First-principles data

At the r2SCAN+D4 level, K2Li3Br5 (C2/m) shows an effective mass of electrons of 0.37 m₀. At the LAK level, Y4Se3STe2 (C2) shows an effective mass of electrons of 0.42 m₀. According to DFT-LDA, SnH2F2 (P2_1) has an effective mass of electrons of 0.72 m₀. At the r2SCAN+D3(BJ) level, an isolated sheet of CuP2BiSe6 (R-3) (2-layer) shows an effective mass of electrons of 0.17 m₀.